Computed values

Calculations on lithium copper sulfide (Li2CuS2) [P-4m2, no. 115] (P-4m2 chemical order, 100% hetero-pairs) with PBE+D3(BJ) yield a density of states within about 0.4 eV of the Fermi energy of 0.606 states/eV per atom.